Simulation summary

crystal & system & method & remark & minimum I-Cu distance between adsorbate I and surface Cu [Å] & largest Δd(I-In) on adsorption [Å] \\
\hline
InI3 adsorbed on bare Cu(111) & coverage 1.14 per nm², intact & r2SCAN+rVV10 & partly dissociated, with a bond stretched by over 18%; at best metastable, as a reacted form is lower in r2SCAN+rVV10 & 2.73 & 0.512 \\